Computed values

- MoRu2Si [P4/mmm]: rev-vdW-DF2 DOS within ~0.2 eV of E_F 0.599 states/eV per atom, Fermi-surface average of v_F 5.168 10⁵ m/s
- tetragonal AgCuZnGeTe4 [I-4], biaxially strained by +1.5% in the (001) plane: DFT-PBEsol DOS within ~0.2 eV of E_F 0.126 states/eV per atom, total energy per atom referenced to zero strain 2.035 meV atom⁻¹, average in-plane normal stress (+ tensile, − compressive) 0.757 GPa
- trigonal Nb2Os [P-3m1]: DFT (LDA) DOS within ~0.2 eV of E_F 0.443 states/eV per atom
- TiNiC [P-62m]: LDA+SOC DOS within ~0.2 eV of E_F 0.402 states/eV per atom